Crystal  Symmetry  Case  Functional  Result
tetragonal ScGe2TaO8  I-4, #82  molybdenum substituting for tantalum (Mo_Ta), 1 in 4  HSE  theoretical largest spacing between adjacent energy levels near the Fermi level 2.793 eV; theoretical E_gap (HOMO-LUMO) 2.793 eV; net magnetic moment of the simulation cell (spin only) 1 Bohr magnetons; largest atomic spin magnetic moment 0.693 Bohr magnetons
Hf24Ga6SiC17  P31m  -  GGA-PBEsol  near-Fermi-level density of states (DOS, window half-width ≈ 0.4 eV) 0.222 states/eV per atom
hexagonal HfCo6Si6  P6/mmm, #191  (10-11) surface, 3.7 Å film  r²SCAN  near-Fermi-level density of states (DOS, window half-width ≈ 0.2 eV) 0.850 states/eV per atom
orthorhombic FrGaP  Immm, #71  (100) surface, 5.8 Å film  r²SCAN+SOC  near-Fermi-level density of states (DOS, window half-width ≈ 0.2 eV) 0.533 states/eV per atom
orthorhombic BaPd5Au7  Imm2, #44  -  PET-OMat-S (machine-learned potential)  Voigt–Reuss–Hill shear modulus 29.57 GPa; E_Hill 81.12 GPa; polycrystalline Poisson's ratio ν (Hill average) 0.371
monoclinic W3MoS7Se  Pm, #6  -  HSE  theoretical largest spacing between adjacent energy levels near the Fermi level 1.338 eV; theoretical E_gap (HOMO-LUMO) 1.338 eV
cubic SrIn5  F-43m, #216  neutral strontium vacancy (V_Sr), 24-atom cell, In-rich  r²SCAN+rVV10  formation enthalpy 1.0 eV
tetragonal TiNiAg  I4mm, #107  (110) surface, 8.9 Å film  r²SCAN  theoretical VBM–CBM gap 0.0 eV